Simulation summary

1. O vacancy with added H and F near the interface of GeO2 on Ge(001), a-GeO₂ side of interface 1, d = 0.4 Å: HSE06 (remark: one site in one model; not checked against measurements) ΔE_rxn for passivation against H₂ and F₂ molecules at a mid-gap EF of Ge (negative exothermic) -3.88 eV, passivation reaction energy (negative if exothermic) from HF (Fermi level at mid-gap of Ge) -0.97 eV